Computed values

With r2SCAN, we obtain for ZrSnSe<sub>4</sub> in P-3m1, trigonal a net spin moment of 0.00 Bohr magnetons per atom.